DFT results

crystal; space group; experiment; functional; result
orthorhombic Bi6Tl2Ca5; Pbam, no. 55; -; r2SCAN+rVV10; "ρ 7.52 g cm⁻³; energy above the convex hull of competing phases 32 meV atom⁻¹; energy of cohesion 3.09 eV atom⁻¹; density of states at the Fermi energy 0.17 per eV per atom"
chalcopyrite zinc tin phosphide; I-42d, no. 122; density = 4.53 g/cm³ (chalcopyrite, from lattice constants); r2SCAN+rVV10; "ρ 4.57 g cm⁻³; energy above the convex hull of competing phases -32 meV atom⁻¹; energy of cohesion 3.33 eV atom⁻¹"
Ac2Ir3Ga5; Ibam; -; r²SCAN; "ρ 11.53 g cm⁻³; energy above the convex hull of competing phases 6 meV atom⁻¹; energy of cohesion 5.02 eV atom⁻¹; density of states at the Fermi energy 0.45 per eV per atom"
monoclinic SnNiLi2O4; P2/m, no. 10; -; r2SCAN+U; "ρ 5.43 g cm⁻³; energy above the convex hull of competing phases 20 meV atom⁻¹"
rhombohedral Sb8Te3; R-3m, no. 166; -; r2SCAN+rVV10; "ρ 6.48 g cm⁻³; energy above the convex hull of competing phases 4 meV atom⁻¹; energy of cohesion 2.77 eV atom⁻¹; density of states at the Fermi energy 0.06 per eV per atom"
tetragonal Pd5ZrTe; P4/mmm, no. 123; -; r²SCAN; "ρ 9.95 g cm⁻³; energy above the convex hull of competing phases 58 meV atom⁻¹; energy of cohesion 4.64 eV atom⁻¹; density of states at the Fermi energy 0.45 per eV per atom"
orthorhombic NbHfC; Imma, no. 74; -; r²SCAN; "ρ 10.33 g cm⁻³; energy above the convex hull of competing phases 119 meV atom⁻¹; energy of cohesion 7.42 eV atom⁻¹; density of states at the Fermi energy 0.73 per eV per atom"
MgZr2Ga2; P4/mbm; -; r²SCAN; "ρ 5.96 g cm⁻³; energy above the convex hull of competing phases 8 meV atom⁻¹; energy of cohesion 4.33 eV atom⁻¹; density of states at the Fermi energy 0.32 per eV per atom"